DFT results

DD-r²SCANH run on monoclinic SnPtO4 (space group P2/m, #10) finished: theoretical direct band gap = 1.685 eV
GW (G₀W₀@HSE06) run on tetragonal Al2CTe (space group I-42d, #122) finished: theoretical direct band gap = 1.540 eV